tungsten mononitride in Pm3̄m, No. 221, V_N–Ar complex, 4 W and 8 N around the argon atom / r2SCAN (remark: not checked against measurements; the lowest interstitial has a host atom off its site, which may take a high barrier to reach; in the undisturbed crystal it would dissolve less, bind to vacancies much more strongly and perhaps move faster; the small cell strains the interstitial, raising its energy) / vacancy trapping energy of interstitial argon neglecting zero-point energy (positive when trapping is favorable): 3.58 eV / ZPE-corrected binding energy of interstitial argon to the vacancy (positive for attraction): 3.58 eV
Ni₂Al₃ in P3̄m1, No. 164, V_Ni–Ar complex, Ar coordinated by 6 Al and 1 Ni, host Al displaced from the lattice sites / RPBE on rescaled r2SCAN geometries (remark: not checked against measurements) / vacancy trapping energy of interstitial argon neglecting zero-point energy (positive when trapping is favorable): 1.40 eV / zero-point-corrected vacancy binding energy E_bind of interstitial Ar (ZPE from r2SCAN, positive when binding is favorable): 1.42 eV
titanium monosilicide in Pnma, No. 62, V_Ti–Ar complex, 7 Si and 4 Ti around the argon atom / PBEsol on rescaled r2SCAN geometries (remark: not checked against measurements; the small cell strains the interstitial, raising its energy) / vacancy trapping energy of interstitial argon neglecting zero-point energy (positive when trapping is favorable): 4.43 eV / zero-point-corrected vacancy binding energy E_bind of interstitial Ar (ZPE from r2SCAN, positive when binding is favorable): 4.44 eV